Computed values

## CaLaPd2Sb2 (No. 164)
PET-OMat-S (machine-learned potential) results
bulk modulus: 63 GPa

## NaBiSSe (R3m)
PET-OMAD-S (machine-learned potential) results
bulk modulus: 37 GPa

## Ba2Sn3O8 (No. 12)
HISS results
bulk modulus: 116 GPa

## Na2LiZr3Rh3Sn3 (No. 44)
DFT-PBEsol results
bulk modulus: 125 GPa

## Mg2PdO4 (No. 65)
WC results
bulk modulus: 110 GPa

## HfRuTiSi2 (I-4m2)
HISS results
bulk modulus: 195 GPa

## ZrTa7 (No. 123)
EAM (force field) results
bulk modulus: 184 GPa

## ScHBrI (No. 186)
rVV10 results
bulk modulus: 33 GPa

## KCdP (No. 194)
DFT-PBEsol results
bulk modulus: 33 GPa

## Cd3In3P3SeS2 (Cm)
DFT-PBEsol results
bulk modulus: 62 GPa

## YZnP (P-6m2)
HISS results
bulk modulus: 96 GPa

## TiCu5 (No. 65)
DFT-HSE06 results
bulk modulus: 130 GPa

## In2SnTe (No. 122)
DFT-PBEsol results
bulk modulus: 36 GPa

## LaBiO2S (No. 156)
PET-OMAD-S (machine-learned potential) results
bulk modulus: 90 GPa

## B4AsP3 (No. 186)
PET-MAD-S 1.6 (machine-learned potential) results
bulk modulus: 161 GPa

## Hf4PdHg (P4/mmm)
SevenNet-l3i5 (machine-learned potential) results
bulk modulus: 123 GPa

## Al5P4Sb (I-4)
GFN1-xTB (tight binding) results
bulk modulus: 68 GPa

## Sn3SSe5 (No. 156)
rVV10 results
bulk modulus: 35 GPa

## BaAgI2Br (No. 5)
DFT-PBEsol results
bulk modulus: 21 GPa

## HfMoZrCN2 (No. 63)
DFT-PBEsol results
bulk modulus: 282 GPa

## LaNiBi (No. 216)
DFT-PBEsol results
bulk modulus: 81 GPa

## CdInAsTe (No. 160)
DFT-PBEsol results
bulk modulus: 47 GPa

## PtNiSi4 (R-3m)
DFT-r2SCAN results
bulk modulus: 162 GPa

## ordered SrBr0.75Cl0.25I (No. 1)
r2SCAN+rVV10 results
bulk modulus: 12 GPa

## ordered Sn0.5SiGe1.5N4 (No. 6)
DFT-HSE06 results
bulk modulus: 204 GPa

## RbNaPtC2 (No. 156)
PET-MAD-S 1.6 (machine-learned potential) results
bulk modulus: 43 GPa

## tetradymite-type Hf2PTe2
BEEF-vdW results
bulk modulus: 32 GPa

## CuGe4SSe4 (No. 160)
PET-OMat-S (machine-learned potential) results
bulk modulus: 27 GPa

## TiNb4 (No. 166)
MACE-MPA-0 (machine-learned potential) results
bulk modulus: 142 GPa

## ordered PbGe0.75Sn0.25 (No. 160)
DFT-PBEsol results
bulk modulus: 40 GPa

## MgLaPt2Al2 (P-3m1)
DFT-PBEsol results
bulk modulus: 103 GPa

## ScWO4 (Cmmm)
PET-OMat-S (machine-learned potential) results
remark: doubtful: it relaxed to a cell whose proportions differ from the given one's by over 8%
bulk modulus: 191 GPa